DFT results

| Formula | Symmetry | Theory | Average distance from Ge to its 14 nearest neighbors [Å] | Average distance from Ga to its 14 nearest neighbors [Å] |
|---|---|---|---|---|
| Nb10GaGe | C2/m, #12 | DFT (r2SCAN) | 3.006 | 3.007 |